Calculated properties

RPBE ΔSCF on r2SCAN+rVV10 geometries gives a surface Ti atom (bonded to H and 5 N; 0.1 Å above the adsorbate-free surface's top heavy atom) beside reacted HCl (split into Cl (on Ti) and H (on Ti)) on bare TiN(100) surface (surface coverage 0.86 nm⁻²) (remark: its lab check passed, but had no case like this; other products may be lower) a Ti 2p3/2 CLS relative to the substrate component of 0.20 eV.
r2SCAN ΔSCF on r2SCAN+rVV10 geometries predicts that a surface Ti atom (bonded to 5 Si, and to Cl of the adsorbate; 0.1 Å above the adsorbate-free surface's top heavy atom) beside adsorbed atomic Cl on bare (001) surface of C54-TiSi2 (surface coverage 0.64 nm⁻²) (remark: its lab check passed, but had no case like this; the thin slab distorts; the surface is metastable, as it has a lower form; includes a rearrangement of the slab; a bond of the surface opens) has a Ti 2p3/2 CLS relative to the substrate component of 0.79 eV, an initial-state contribution to the Ti 2p3/2 core-level shift relative to the substrate peak of 1.13 eV and a relaxation contribution to the Ti 2p3/2 chemical shift with respect to the substrate peak of -0.34 eV.